DFT results

Calculations on aniline adsorbed on Si(100)-(2×1), with one OH and one H on each dimer, and every OH on the same side of the row (coverage 0.85 per nm², intact) with HSE06-D3//r2SCAN+rVV10 (remark: not checked against measurements) yield an adsorption energy (negative if bound) of -0.84 eV.
Calculations on an inhibitor layer of acetylacetone (enol) (bound by Hacac → C5H7O2* + ½ H2) on bare Mo(110) (1.54 nm² cell, 0.7 molecules per nm²) with r2SCAN+rVV10 (remark: this form may be reached only by further steps) yield a mean surface-adsorbate C-Mo bond length of 2.43 Å, a mean surface-adsorbate O-Mo bond length of 2.12 Å, a mean net Bader charge of the largest adsorbed fragment per molecule of -1.95 e and a change in cell dipole moment relative to the uninhibited surface, positive with the positive end outward of 0.39 e Å.
With RPBE//rev-vdW-DF2, we obtain for antifluorite Rh$_2$P (remark: not checked against measurements) a free energy of formation from the elements (solid Rh + black phosphorus) at 200 °C, harmonic approximation of -0.746 eV per atom, a free energy of formation from the elements (solid Rh + black phosphorus) at 300 °C, harmonic approximation of -0.744 eV per atom and a free energy of formation from the elements (solid Rh + black phosphorus) at 400 °C, harmonic approximation of -0.742 eV per atom.
Calculations on SiH$_3$SiH$_2$ on acac-precovered Ru(0001) (2.5 acac/nm²) (1.59 nm² cell, acac: acetylacetonate) with RPBE//rev-vdW-DF2 (remark: the same calculation in rev-vdW-DF2 missed its lab check on clean surfaces; an adsorbate has partly split) yield a formation energy ΔE$_f$ with respect to gaseous SiH$_4$ and H$_2$ of -2.54 eV.